[r²SCAN+rVV10] Hf1 Ni1 Te2 (space group No. 64): plasma frequency = 1.70 eV, root-mean-square Fermi velocity = 4.07 ×10⁵ m/s, product of resistivity and mean free path = 71.6 ×10⁻¹⁶ Ω m², smallest intraband plasma frequency = 0.96 eV, ωp,max = 2.14 eV, product of bulk resistivity and mean free path (ρ0λ) along the optimal axis = 48.2 ×10⁻¹⁶ Ω m²
[r2SCAN] Ge2 Li7 (space group No. 65): plasma frequency = 2.47 eV, root-mean-square Fermi velocity = 5.71 ×10⁵ m/s, product of resistivity and mean free path = 49.5 ×10⁻¹⁶ Ω m², smallest intraband plasma frequency = 1.18 eV, ωp,max = 3.57 eV, product of bulk resistivity and mean free path (ρ0λ) along the optimal axis = 26.0 ×10⁻¹⁶ Ω m²
[r²SCAN+U] MnIrAsO6 (space group P-31c): plasma frequency = 1.13 eV, root-mean-square Fermi velocity = 1.82 ×10⁵ m/s, product of resistivity and mean free path = 77.9 ×10⁻¹⁶ Ω m², smallest intraband plasma frequency = 0.59 eV, ωp,max = 1.32 eV, product of bulk resistivity and mean free path (ρ0λ) along the optimal axis = 59.0 ×10⁻¹⁶ Ω m²
[r2SCAN] Al1 In3 Y5 (space group No. 193): plasma frequency = 1.90 eV, root-mean-square Fermi velocity = 2.49 ×10⁵ m/s, product of resistivity and mean free path = 37.9 ×10⁻¹⁶ Ω m², smallest intraband plasma frequency = 1.52 eV, ωp,max = 2.49 eV, product of bulk resistivity and mean free path (ρ0λ) along the optimal axis = 23.1 ×10⁻¹⁶ Ω m²
[r2SCAN] La3N2Se (space group Cmcm): plasma frequency = 1.64 eV, root-mean-square Fermi velocity = 2.59 ×10⁵ m/s, product of resistivity and mean free path = 52.4 ×10⁻¹⁶ Ω m², smallest intraband plasma frequency = 1.54 eV, ωp,max = 1.78 eV, product of bulk resistivity and mean free path (ρ0λ) along the optimal axis = 40.3 ×10⁻¹⁶ Ω m²
[r2SCAN] Ni1 Pt1 (space group No. 141): plasma frequency = 5.67 eV, root-mean-square Fermi velocity = 3.93 ×10⁵ m/s, product of resistivity and mean free path = 7.41 ×10⁻¹⁶ Ω m², smallest intraband plasma frequency = 5.62 eV, ωp,max = 5.70 eV, product of bulk resistivity and mean free path (ρ0λ) along the optimal axis = 7.06 ×10⁻¹⁶ Ω m²
[r2SCAN] Au4 Ga2 Zn1 (space group No. 166): plasma frequency = 7.77 eV, root-mean-square Fermi velocity = 12.5 ×10⁵ m/s, product of resistivity and mean free path = 10.4 ×10⁻¹⁶ Ω m², smallest intraband plasma frequency = 7.32 eV, ωp,max = 7.98 eV, product of bulk resistivity and mean free path (ρ0λ) along the optimal axis = 9.85 ×10⁻¹⁶ Ω m²
[r2SCAN] Al1 Co3 Fe5 Zr3 (space group No. 160): plasma frequency = 2.62 eV, root-mean-square Fermi velocity = 2.26 ×10⁵ m/s, product of resistivity and mean free path = 19.6 ×10⁻¹⁶ Ω m², smallest intraband plasma frequency = 2.61 eV, ωp,max = 2.65 eV, product of bulk resistivity and mean free path (ρ0λ) along the optimal axis = 19.6 ×10⁻¹⁶ Ω m²
[r2SCAN] HoRh4B4 (space group P42/nmc): plasma frequency = 3.80 eV, root-mean-square Fermi velocity = 3.68 ×10⁵ m/s, product of resistivity and mean free path = 13.6 ×10⁻¹⁶ Ω m², smallest intraband plasma frequency = 3.26 eV, ωp,max = 4.04 eV, product of bulk resistivity and mean free path (ρ0λ) along the optimal axis = 12.5 ×10⁻¹⁶ Ω m²
[r2SCAN] Au1 Ba2 Sr2 (space group No. 123): plasma frequency = 2.31 eV, root-mean-square Fermi velocity = 3.50 ×10⁵ m/s, product of resistivity and mean free path = 34.7 ×10⁻¹⁶ Ω m², smallest intraband plasma frequency = 2.21 eV, ωp,max = 2.49 eV, product of bulk resistivity and mean free path (ρ0λ) along the optimal axis = 27.6 ×10⁻¹⁶ Ω m²
[r2SCAN] Nb10 Si7 (space group No. 162): plasma frequency = 2.75 eV, root-mean-square Fermi velocity = 2.88 ×10⁵ m/s, product of resistivity and mean free path = 20.7 ×10⁻¹⁶ Ω m², smallest intraband plasma frequency = 2.63 eV, ωp,max = 2.81 eV, product of bulk resistivity and mean free path (ρ0λ) along the optimal axis = 19.7 ×10⁻¹⁶ Ω m²
[r2SCAN] Ba2 Ge1 Pt6 Sn1 (space group No. 12): plasma frequency = 3.31 eV, root-mean-square Fermi velocity = 6.12 ×10⁵ m/s, product of resistivity and mean free path = 28.5 ×10⁻¹⁶ Ω m², smallest intraband plasma frequency = 2.76 eV, ωp,max = 3.80 eV, product of bulk resistivity and mean free path (ρ0λ) along the optimal axis = 22.6 ×10⁻¹⁶ Ω m²
[r2SCAN] H1 Rh3 Sn1 (space group No. 221): plasma frequency = 4.01 eV, root-mean-square Fermi velocity = 3.87 ×10⁵ m/s, product of resistivity and mean free path = 12.4 ×10⁻¹⁶ Ω m²
[r2SCAN] As5 Sc6 Te1 (space group No. 12): plasma frequency = 3.17 eV, root-mean-square Fermi velocity = 6.44 ×10⁵ m/s, product of resistivity and mean free path = 32.0 ×10⁻¹⁶ Ω m², smallest intraband plasma frequency = 3.11 eV, ωp,max = 3.25 eV, product of bulk resistivity and mean free path (ρ0λ) along the optimal axis = 30.3 ×10⁻¹⁶ Ω m²
[r2SCAN] Ag1 Al1 Ga1 (space group No. 156): plasma frequency = 7.58 eV, root-mean-square Fermi velocity = 12.0 ×10⁵ m/s, product of resistivity and mean free path = 10.8 ×10⁻¹⁶ Ω m², smallest intraband plasma frequency = 5.65 eV, ωp,max = 8.39 eV, product of bulk resistivity and mean free path (ρ0λ) along the optimal axis = 9.10 ×10⁻¹⁶ Ω m²
[r2SCAN] CaSc3 (space group P-6m2): plasma frequency = 1.70 eV, root-mean-square Fermi velocity = 2.06 ×10⁵ m/s, product of resistivity and mean free path = 37.7 ×10⁻¹⁶ Ω m², smallest intraband plasma frequency = 0.78 eV, ωp,max = 2.01 eV, product of bulk resistivity and mean free path (ρ0λ) along the optimal axis = 27.8 ×10⁻¹⁶ Ω m²
[r2SCAN] Rh5 Y6 Zn1 (space group No. 71): plasma frequency = 4.33 eV, root-mean-square Fermi velocity = 5.39 ×10⁵ m/s, product of resistivity and mean free path = 14.8 ×10⁻¹⁶ Ω m², smallest intraband plasma frequency = 4.17 eV, ωp,max = 4.45 eV, product of bulk resistivity and mean free path (ρ0λ) along the optimal axis = 14.4 ×10⁻¹⁶ Ω m²
[r²SCAN+rVV10] La4C2Br5 (space group Immm): plasma frequency = 1.76 eV, root-mean-square Fermi velocity = 4.13 ×10⁵ m/s, product of resistivity and mean free path = 70.7 ×10⁻¹⁶ Ω m², smallest intraband plasma frequency = 0.26 eV, ωp,max = 2.91 eV, product of bulk resistivity and mean free path (ρ0λ) along the optimal axis = 26.4 ×10⁻¹⁶ Ω m²
[r2SCAN] Au2 Ga3 Y3 (space group No. 63): plasma frequency = 3.14 eV, root-mean-square Fermi velocity = 4.36 ×10⁵ m/s, product of resistivity and mean free path = 23.1 ×10⁻¹⁶ Ω m², smallest intraband plasma frequency = 2.23 eV, ωp,max = 4.06 eV, product of bulk resistivity and mean free path (ρ0λ) along the optimal axis = 13.8 ×10⁻¹⁶ Ω m²
[r2SCAN] FeB-type HfB (space group Pnma): plasma frequency = 4.86 eV, root-mean-square Fermi velocity = 5.62 ×10⁵ m/s, product of resistivity and mean free path = 11.9 ×10⁻¹⁶ Ω m², smallest intraband plasma frequency = 3.88 eV, ωp,max = 6.37 eV, product of bulk resistivity and mean free path (ρ0λ) along the optimal axis = 7.03 ×10⁻¹⁶ Ω m²
[r2SCAN] Ga2 Hf1 Pd7 (space group No. 139): plasma frequency = 3.28 eV, root-mean-square Fermi velocity = 4.18 ×10⁵ m/s, product of resistivity and mean free path = 24.3 ×10⁻¹⁶ Ω m², smallest intraband plasma frequency = 2.34 eV, ωp,max = 3.66 eV, product of bulk resistivity and mean free path (ρ0λ) along the optimal axis = 19.7 ×10⁻¹⁶ Ω m²
[r2SCAN] Ca2 Co1 Ga6 (space group No. 164): plasma frequency = 3.44 eV, root-mean-square Fermi velocity = 4.58 ×10⁵ m/s, product of resistivity and mean free path = 20.5 ×10⁻¹⁶ Ω m², smallest intraband plasma frequency = 3.35 eV, ωp,max = 3.49 eV, product of bulk resistivity and mean free path (ρ0λ) along the optimal axis = 19.4 ×10⁻¹⁶ Ω m²
[r2SCAN] ZrNiIn5 (space group P4/mmm): plasma frequency = 4.71 eV, root-mean-square Fermi velocity = 6.46 ×10⁵ m/s, product of resistivity and mean free path = 15.6 ×10⁻¹⁶ Ω m², smallest intraband plasma frequency = 3.70 eV, ωp,max = 5.15 eV, product of bulk resistivity and mean free path (ρ0λ) along the optimal axis = 13.8 ×10⁻¹⁶ Ω m²
[r2SCAN] LiPuRuRh (space group F-43m): plasma frequency = 3.09 eV, root-mean-square Fermi velocity = 2.59 ×10⁵ m/s, product of resistivity and mean free path = 14.2 ×10⁻¹⁶ Ω m², current spin polarization = 95 %
[r2SCAN] In9 Ni2 Sr1 (space group No. 191): plasma frequency = 4.25 eV, root-mean-square Fermi velocity = 6.48 ×10⁵ m/s, product of resistivity and mean free path = 19.1 ×10⁻¹⁶ Ω m², smallest intraband plasma frequency = 4.19 eV, ωp,max = 4.37 eV, product of bulk resistivity and mean free path (ρ0λ) along the optimal axis = 18.0 ×10⁻¹⁶ Ω m²
[r2SCAN] Co1 Mg1 Zn1 (space group No. 74): plasma frequency = 2.10 eV, root-mean-square Fermi velocity = 2.69 ×10⁵ m/s, product of resistivity and mean free path = 34.0 ×10⁻¹⁶ Ω m², smallest intraband plasma frequency = 1.98 eV, ωp,max = 2.27 eV, product of bulk resistivity and mean free path (ρ0λ) along the optimal axis = 30.0 ×10⁻¹⁶ Ω m²
[r2SCAN] Sc1 W2 (space group No. 227): plasma frequency = 5.25 eV, root-mean-square Fermi velocity = 4.36 ×10⁵ m/s, product of resistivity and mean free path = 8.33 ×10⁻¹⁶ Ω m²
[r2SCAN] InZrS2 (space group P-3m1): plasma frequency = 4.01 eV, root-mean-square Fermi velocity = 5.88 ×10⁵ m/s, product of resistivity and mean free path = 18.9 ×10⁻¹⁶ Ω m², smallest intraband plasma frequency = 2.50 eV, ωp,max = 4.59 eV, product of bulk resistivity and mean free path (ρ0λ) along the optimal axis = 14.7 ×10⁻¹⁶ Ω m²
[r2SCAN] Co2 Sc5 Zn1 (space group No. 140): plasma frequency = 1.90 eV, root-mean-square Fermi velocity = 2.02 ×10⁵ m/s, product of resistivity and mean free path = 30.2 ×10⁻¹⁶ Ω m², smallest intraband plasma frequency = 1.82 eV, ωp,max = 1.93 eV, product of bulk resistivity and mean free path (ρ0λ) along the optimal axis = 29.7 ×10⁻¹⁶ Ω m²
[r2SCAN] CrPd5As (space group P4/mmm): plasma frequency = 3.45 eV, root-mean-square Fermi velocity = 3.74 ×10⁵ m/s, product of resistivity and mean free path = 16.4 ×10⁻¹⁶ Ω m², smallest intraband plasma frequency = 3.37 eV, ωp,max = 3.49 eV, product of bulk resistivity and mean free path (ρ0λ) along the optimal axis = 16.3 ×10⁻¹⁶ Ω m²
[r2SCAN] Ir1 Ni1 Pt2 (space group No. 160): plasma frequency = 5.84 eV, root-mean-square Fermi velocity = 4.41 ×10⁵ m/s, product of resistivity and mean free path = 7.02 ×10⁻¹⁶ Ω m², smallest intraband plasma frequency = 3.07 eV, ωp,max = 6.81 eV, product of bulk resistivity and mean free path (ρ0λ) along the optimal axis = 5.28 ×10⁻¹⁶ Ω m²
[r2SCAN] C1 Ga2 Zr6 (space group No. 14): plasma frequency = 1.71 eV, root-mean-square Fermi velocity = 1.68 ×10⁵ m/s, product of resistivity and mean free path = 30.7 ×10⁻¹⁶ Ω m², smallest intraband plasma frequency = 1.48 eV, ωp,max = 1.85 eV, product of bulk resistivity and mean free path (ρ0λ) along the optimal axis = 27.2 ×10⁻¹⁶ Ω m²